Simulation summary

Ca₃Ga₃Mg in Cmcm by DFT-r2SCAN → average Bader volume of Ca 16.2 Å3, average Bader volume of Mg 12.2 Å3, average Bader volume of Ga 39.5 Å3
Y5AgS8 in I-4 by DFT-r2SCAN → minimum yttrium–sulfur bond distance d_min 2.72 angstrom, minimum silver–sulfur bond distance d_min 2.75 angstrom
KNaP₃ in Fmmm by DFT-r2SCAN → theoretical lowest direct bandgap 0.93 eV
BiC₂Hf₄Zn in P-6m2 by DFT-r2SCAN → CIE 1976 lightness 78, CIE 1976 a* coordinate 0.00, colour coordinate b* 14, colour coordinate C* (CIELAB) 14
AcZrSbO6 in P-31c by r2SCAN shifted to the HSE06 gap → ordinary refractive index at 589 nm 1.94, refractive index at 589 nm for light polarized along c 1.88
CdInZr₂ in Cmmm by DFT-r2SCAN → average net Bader charge per Zr atom 0.90 e, average net Bader charge per Cd atom -0.85 e, average net Bader charge per In atom -0.95 e
K2PuSbS4 in P2/m by r2SCAN+rVV10 shifted to the HSE06 gap → long-wavelength refractive index 2.46, ε_inf 6.05, real refractive index (589 nm) 2.66, Δn (long-wavelength limit) 0.293, optical birefringence at 589 nm 0.435, optical absorption edge at 1 μm⁻¹ (direct transitions only) 2.36 eV
AgLa₂Sn₈ in P4/mmm by DFT-r2SCAN → ε″ (interband, 0.5 eV) 157, ε″ (interband, 0.75 eV) 95, ε″ (interband, 1 eV) 64, ε″ (interband, 1.25 eV) 43, ε″ (interband, 1.5 eV) 31, ε″ (interband, 2 eV) 18
Sc3RhCu2 in P-3m1 by DFT-r2SCAN → bulk modulus K 111 GPa
Er₂LaTe₆Tl₃ in C2/m by r2SCAN+rVV10 → minimum erbium–tellurium bond distance d_min 3.06 angstrom, minimum lanthanum–tellurium bond distance d_min 3.19 angstrom, minimum thallium–tellurium bond distance d_min 3.38 angstrom
CeHo₂K₃S₆ in C2/m by r2SCAN+rVV10 → spacing between the uppermost valence band and the next one of like spin 2.00 eV, energy offset to the valence-band maximum of the other spin channel 1.97 eV
CrIr₂V in P4/mmm by DFT-r2SCAN → vanadium electric field gradient (Vzz) -1.02 ×10²¹ V/m², V quadrupolar asymmetry parameter ηQ 0.00, unsigned quadrupole coupling constant (QCC) of V 1.28 MHz, highest pure quadrupole resonance frequency of vanadium 0.274 MHz, chromium electric field gradient (Vzz) -1.40 ×10²¹ V/m², Cr quadrupolar asymmetry parameter ηQ 0.00
BaCuF₅ in Imma by DFT-r2SCAN → effective mass of electrons 5.10 mₑ
InSbSeS2 in P21/m by r2SCAN+rVV10 → unsigned quadrupole coupling constant (QCC) of Sb 263 MHz, highest pure quadrupole resonance frequency of antimony 70.4 MHz, selenium electric field gradient (Vzz) -25.0 ×10²¹ V/m², Se quadrupolar asymmetry parameter ηQ 0.38
As₂CO₅ in P1 by r2SCAN+rVV10 shifted to the HSE06 gap → long-wavelength refractive index 1.82, ε_inf 3.31, real refractive index (589 nm) 1.85, Δn (long-wavelength limit) 0.156, optical birefringence at 589 nm 0.166, Abbe coefficient 36
Bi₄Fe₅LaO₁₅ in P1 by DFT-HSE06 → max. abs. magnetic moment per Fe atom (within atomic spheres) 3.98 Bohr magnetons